amorphous Zn69Ge14Al11W6 oxide / r2SCAN+rVV10 (remark: a learned potential made the glass) / mass density: 5.285 g cm⁻³ / E-modulus: 86.3 GPa / average cation coordination number: 4.30 / average nearest-neighbor bond length: 1.925 Å / ΔE_form: -1.87 eV/atom
amorphous Ge15Te85 / r2SCAN+rVV10 (remark: a learned potential made the glass) / mass density: 5.548 g cm⁻³ / E-modulus: 19.2 GPa / average atomic coordination: 2.44 / ΔE_form: 0.0931 eV/atom
amorphous Al84Hf16 oxide / r²SCAN (remark: a learned potential made the glass) / ε(0): 9.72
amorphous Ge38Te35Se27 / r²SCAN (remark: a learned potential made the glass) / ε(0): 18.3